Calculated properties

Within DFT (r2SCAN), Ac₃ThPbAs₃ [No. 221] is found to have a net spin moment of 0.00 μ_B/atom.